DFT results

compound & space group & theory & result \\
\hline
chalcopyrite CdSiAs2 & I-42d & r²SCAN+rVV10 with the gap of HSE06, with independent particles & film extinction coefficient at 193 nm 2.56; film n at 193 nm 1.67 \\
Fe$_{2}$Co$_{3}$Si & P-3m1, No. 164 & r²SCAN, with independent particles & film extinction coefficient at 193 nm 1.70; film n at 193 nm 1.97; thickness for OD 3 at 193 nm 62 nm \\
Fe$_{3}$Co$_{4}$Si & I4/mmm, No. 139 & r²SCAN, with independent particles & film extinction coefficient at 193 nm 1.59; film n at 193 nm 1.70 \\
bcc arsenic & - & r²SCAN, with independent particles & film extinction coefficient at 193 nm 2.29; film n at 193 nm 0.73; thickness for OD 3 at 193 nm 50 nm \\
Bi$_{4}$SnTe$_{7}$ & P-3m1, No. 164 & r²SCAN+rVV10 with the gap of HSE06, with independent particles & film extinction coefficient at 193 nm 1.08; film n at 193 nm 1.22 \\
Ca$_{2}$GaN & Cmcm, No. 63 & r²SCAN, with independent particles & film extinction coefficient at 193 nm 1.15; film n at 193 nm 1.15 \\
CaMg$_{2}$Ga$_{2}$Sn$_{2}$ & Immm, No. 71 & r²SCAN, with independent particles & film extinction coefficient at 193 nm 2.07; film n at 193 nm 0.59 \\
B20 iron germanide & P2$_{1}$3, No. 198 & r²SCAN, with independent particles & film extinction coefficient at 193 nm 2.89; film n at 193 nm 1.86 \\
MnRh$_{4}$In$_{3}$ & Im-3m, No. 229 & r²SCAN, with independent particles & film extinction coefficient at 193 nm 1.65; film n at 193 nm 1.92; thickness for OD 3 at 193 nm 64 nm \\
GeP$_{4}$S$_{7}$ & P-3m1, No. 164 & r²SCAN with the gap of HSE06, with independent particles & film extinction coefficient at 193 nm 2.21; film n at 193 nm 1.21 \\
TiAl$_{2}$Si & I4/mmm, No. 139 & r²SCAN, with independent particles & film extinction coefficient at 193 nm 3.21; film n at 193 nm 1.05; thickness for OD 3 at 193 nm 34 nm \\
PrNi$_{2}$Sn$_{2}$ & I4/mmm, No. 139 & r²SCAN, with independent particles & film extinction coefficient at 193 nm 2.42; film n at 193 nm 1.48; thickness for OD 3 at 193 nm 45 nm \\